Computed values

Crystal  Space group  Case  Functional  Voronoi atomic spin population ρ [electrons]
diamond cubic Si  #227  C–Pt complex (C<sub>Si</sub>–Pt<sub>Si</sub>), charge -1, spin 1/2, about Cs symmetry, nucleus: Si with 1 Pt at 2.34 Å and 3 Si at 2.36 to 2.41 Å, 2.34 Å from the atom with the most spin, mean of 2 alike  r²SCAN on HSE06 geometries  0.046